{"compound": "La3FeInS7", "space_group": "P63", "method": "r2SCAN meta-GGA", "formation enthalpy [eV per atom]": -1.82}
{"compound": "InNbO4", "space_group": "P2/c", "method": "r2SCAN meta-GGA", "formation enthalpy [eV per atom]": -2.51}
{"compound": "D88 Ti5Si3", "method": "r2SCAN meta-GGA", "formation enthalpy [eV per atom]": -0.80, "experiment": "formation enthalpy -580 kJ/mol (298 K)"}
{"compound": "ordered In0.2Al0.8Sb", "space_group": "I-4", "method": "r²SCAN+rVV10", "formation enthalpy [eV per atom]": -0.23}
{"compound": "Sr4PbO6", "space_group": "R-3c", "method": "r2SCAN meta-GGA", "formation enthalpy [eV per atom]": -2.49}
{"compound": "Ti4PdCu", "space_group": "Cmmm", "method": "r2SCAN meta-GGA", "formation enthalpy [eV per atom]": -0.28}
{"compound": "BaNi8As4", "space_group": "I4/m", "method": "r2SCAN meta-GGA", "formation enthalpy [eV per atom]": -0.45}
{"compound": "ordered Ba0.5Sr0.5O", "space_group": "R-3m", "method": "r2SCAN meta-GGA", "formation enthalpy [eV per atom]": -2.85}
{"compound": "Zr2Rh6B", "space_group": "Fm-3m", "method": "r2SCAN meta-GGA", "formation enthalpy [eV per atom]": -0.88}
{"compound": "Ti8AlC4", "space_group": "P63/mmc", "method": "r2SCAN meta-GGA", "formation enthalpy [eV per atom]": -0.75}
{"compound": "HfTiRu2", "space_group": "Fm-3m", "method": "r2SCAN meta-GGA", "formation enthalpy [eV per atom]": -0.82}
{"compound": "YCuTe2", "space_group": "P3m1", "method": "r2SCAN meta-GGA", "formation enthalpy [eV per atom]": -1.06}
{"compound": "Ge2TeS2", "space_group": "Cc", "method": "r²SCAN+rVV10", "formation enthalpy [eV per atom]": -0.11}
{"compound": "CaAl2O4", "space_group": "P21/m", "method": "r2SCAN meta-GGA", "formation enthalpy [eV per atom]": -3.34, "experiment": "CaAl2O4 (orthorhombic): formation enthalpy -2326 kJ/mol"}
{"compound": "RbLiMoO4", "space_group": "Cc", "method": "r2SCAN meta-GGA", "formation enthalpy [eV per atom]": -2.31}
{"compound": "(C5H9N2)(HF2)", "space_group": "P21/m", "method": "r²SCAN+rVV10", "formation enthalpy [eV per atom]": -0.43}